formula	space group	functional	density of electronic states g(E) within roughly 0.2 eV on either side of the Fermi level [states/eV per atom]
orthorhombic In1 Lu2 Si2	Immm, no. 71	AM05	0.433
HfWS4	C2/m	r²SCAN+D3(BJ)	0.499